DFT results

compound & case & method & remark & VBM shift upon doping, with host-core alignment [eV] & spectral weight P$_{Km}$(k) of the valence band edge state [%] & S character of the VBM [%] & CBM energy of the doped crystal relative to the pristine CBM, after alignment at the host cores [eV] & retained spectral weight at the conduction band minimum (CBM) [%] & S contribution to the conduction band minimum [%] \\
\hline
O-site-doped In$_2$O$_3$ (Ia-3) with [S]/([S] + [O]) = 2.08% (9.5×10²⁰ cm⁻³) & periodic array of neutral dopants, at the undoped r2SCAN lattice, no spin-orbit coupling & LAK on r2SCAN geometries & not checked against measurements & -0.020 & 91 & 6.9 & 0.091 & 97 & 1.1 \\